Zn₃Al (P6₃/mmc, no. 194) by r²SCAN → energy of formation 0.07 eV/atom
ordered ZnS₀.₅Te₀.₅ (P-4m2, no. 115), +1.6% uniaxial strain along [001] by PET-OMAD-S+D3(BJ) (machine-learned potential) → volume 22.7 Å³/atom
HgTl₂Cl₂ (I4/mmm, no. 139) by GGA-PBEsol → highest zone-centre vibration of the computed cell 183.6 cm⁻¹
In₅B₂NSb₆ (R3m, no. 160) by r²SCAN → volume 27.8 Å³/atom